First-principles data

A surface Ti atom (bonded to 5 N, and to C of the adsorbate; 0.1 Å below the adsorbate-free surface's top heavy atom; one of 2 alike) beside intact adsorbed benzaldehyde on clean TiN(100) (surface coverage 0.86 nm⁻²) was studied in RPBE ΔSCF on r²SCAN+rVV10 geometries (remark: its lab check passed, but had no case like this; its calibration, in a metal, may not carry over), where its BE(Ti 2p3/2) relative to the Fermi edge with single-line experimental calibration equals 454.87 eV.